Simulation summary

[r2SCAN+U] triclinic bismuth nickelate, neutral Ni monovacancy, Ni-rich growth conditions: formation energy = 3.38 eV
[r²SCAN] Pt3Ni2 (space group No. 2), (100) face, spin-unpolarized: surface energy = 1.80 J/m2
[PBEsol] Mg7La4Ge6 (space group No. 12): net magnetic moment = 0.00 μB/atom
[r²SCAN] V7O13 (space group P-1), (103) surface: work function = 5.13 eV
[r²SCAN] MnCaGe2O6 (space group No. 15): elongation of the equilibrium shape = 1.23, flatness of the equilibrium shape = 1.213, share of the equilibrium shape on its main form of face = 55 %, mean surface energy of the equilibrium shape = 0.83 J/m², formation energy of a 5 nm particle = -2.138 eV per atom, sphericity of the equilibrium shape = 0.86
[r²SCAN] Al3NiHf5 (space group No. 193): largest atomic moment = 0.55 μB, magnetisation = 0.12 T, size of the spin polarisation at Fermi level = 30 %, lead of parallel spins over the best other order = 22 meV per magnetic atom
[r2SCAN+rVV10] InCdAgSe3 (space group No. 122): formation energy = -0.57 eV/atom
[r²SCAN] Sc3RuSi3 (space group Pnma): bulk modulus = 127 GPa
[NEVPT2] magnesium tungstate (space group No. 65): energy of Ni²⁺'s ³T2 band = 0.95 eV, energy of Ni²⁺'s ³T1(F) band = 1.66 eV, energy of Ni²⁺'s ³T1(P) band = 3.30 eV
[r²SCAN] Y8C5 (space group No. 12): formation energy = -0.37 eV/atom
[HSE06] Sn5TiSr4O16 (space group No. 8), carriers: electrons: least vertical distance from the electrons' band to the next, near its edge, in HSE06, up to 5 eV = 0.53 eV
[r2SCAN+rVV10] BeHgTe2 (space group No. 122): formation energy = -0.30 eV/atom
[r²SCAN] uzonite (tetraarsenic pentasulfide): electronic permittivity by r2SCAN = 5.79
[r²SCAN] Al5Ag5Ba2 (space group No. 65): formation energy = -0.24 eV/atom
[r²SCAN] SrCd4Ge2 (space group Cmmm), (041) surface (remark: on (041), next to Ge and Sr): barrier to splitting adsorbed H2 in r2SCAN = 0.95 eV, barrier to splitting gaseous H2 in r2SCAN = 0.857 eV, transition-state energy for splitting H2 in r2SCAN = 0.86 eV
[r2SCAN+rVV10] AlSr3Sb3 (space group No. 64): net magnetic moment = 0.00 μB/atom
[r²SCAN] Ir13Fe3 (space group No. 38): mean energy of a set of vacancies = 1.58 eV
[r2SCAN+rVV10] Sc4SbTe4 (space group No. 12), (31-2) face: surface energy = 0.55 J/m2
[r²SCAN] Rb2Pb4O7 (space group P-1), (010) surface: ionization energy = 4.68 eV
[r²SCAN] Mn2NaN3 (space group No. 36): net magnetic moment = 0.00 μB/atom
[r2SCAN+rVV10] CdSrSbH (space group No. 156), (0001) face: surface energy = 0.69 J/m2
[r²SCAN] Ga2Mg4Sr (space group No. 65): bulk modulus = 43 GPa
[r2SCAN+rVV10] La2Zn5Al (space group Amm2): volume = 20.1 Å³/atom
[r2SCAN+rVV10] t-zirconia: density = 6.09 g/cm³, cohesive energy = 7.67 eV/atom; vs measured: density = 6.1 g/cm³ (tetragonal, high-temperature form); ZrO2 (monoclinic, P21/c): cohesive energy = 7.562 eV per atom (0 K)